rev-vdW-DF2 predicts that CH3CH(CH3)OH* dissociation to CH3CH(CH3)O* + H* at the (0001) surface of ruthenium (remark: this method missed its lab check) has an activation barrier relative to the adsorbed reactant of 0.70 eV and a TS energy vs. gas-phase reactant of -0.22 eV.

rev-vdW-DF2 gives the reaction Ru(acac)* → Ru* + acac* on Ru/Si-terminated CsCl-type RuSi(110) (acac: acetylacetonate) (remark: this method missed its lab check) an activation barrier relative to the adsorbed reactant of 1.10 eV.